DFT results

Formula & Space group & System & Theory & Remark & Result \\
\hline
a-InGaZnO (In:Ga:Zn = 5:1:6) & - & In atom (bonded to 6 O; 3.91 Å from the defect) at an O vacancy holding one H (charge +1; as H on metal; the missing O was bonded to 1 In and 3 Zn; nearest metals Zn at 1.8 Å, In at 2.1 Å, Zn at 2.4 Å, Zn at 2.4 Å and In at 3.6 Å) & HSE06 on r2SCAN geometries & such values missed their lab check, which had only other elements; a learned potential made the glass & ¹¹⁵In C_Q 176 MHz \\
gaseous PdO(OH) & - & name: hydroxooxopalladium & CCSD(T)//ωB97X-D3(BJ) & not checked against measurements & IE_v 10.24 eV; first adiabatic ionization energy 10.14 eV; vertical electron affinity 2.79 eV; adiabatic electron affinity 2.86 eV; vertical detachment energy (VDE) of the anion 2.95 eV \\
gaseous WCp2H2 & - & name: bis(cyclopentadienyl)dihydridotungsten & binary-encounter-Bethe (BEB) theory on Hartree-Fock orbitals with an ωB97M-V threshold & not checked against measurements; Hartree-Fock's electronic state may differ from DFT's & σ$_{ion}$ (total, electron impact, 8 eV) 0.682 Å²; σ$_{ion}$ (total, electron impact, 10 eV) 1.49 Å²; σ$_{ion}$ (total, electron impact, 12 eV) 3.53 Å²; σ$_{ion}$ (total, electron impact, 15 eV) 6.65 Å²; σ$_{ion}$ (total, electron impact, 20 eV) 12.5 Å²; σ$_{ion}$ (total, electron impact, 30 eV) 20.9 Å² \\
4H-carborundum & P6$_3$mc, no. 186 & pair made of a C vacancy defect and a Cl-for-C substitution, C(k) and C(k) sites, total magnetization 0 μ_B (q = +3) and 1 μ_B (q = +2), metastable structure at q = +3 & HISS & such values missed their lab check & full width at half maximum of the emission band at 0 K for electron capture at charge +3 0.41 eV; PL FWHM (0 K, hole capture, initial charge +2) 0.41 eV \\